First-principles data

When the initial uptake of Mo(CO)6 after the inhibitor butanoic acid (100 Pa; a full layer wherever it stays) on bare Mo(110) surface relative to amorphous SiO2 with 4.1 OH nm⁻² (precursor pressure at the surface 10 Pa) is calculated with transition-state theory on optB88-vdW//r²SCAN+rVV10 (no better than guessing on published processes) (remark: r2SCAN+rVV10 missed its lab check on sticking probabilities; first steps on ideal surfaces, not a film's selectivity; one patch of a glass that a learned potential made; the slab has a lower form; this approach missed its lab check on selectivity; uptake on Mo(110) is rough; uptake on SiO2 is rough), the log10 of the relative uptake rate on Mo(110) versus SiO2 at 150 °C is -16.1.